| formula | space group | case | theory | surface energy [J/m²] |
|---|---|---|---|---|
| Li2 N2 Sn1 | P-3m1 | (0001) slab | DFT-r2SCAN | 0.53 |